Computed values

r2SCAN on HSE06 geometries predicts that the H interstitial complexed with In replacing Hf in monoclinic HfO2 (charge +1, spin 1/2, about C1 symmetry, nucleus: O with 3 Hf at 2.09 to 2.14 Å and 1 O at 2.32 Å, 2.32 Å from the atom with the most spin) (remark: in a test radical the isotropic part was over 25% off the all-electron value) has an isotropic ¹⁷O hyperfine coupling a of -59.8 MHz and an axial ¹⁷O hyperfine coupling b (A∥ = a + 2b) of -51.2 MHz.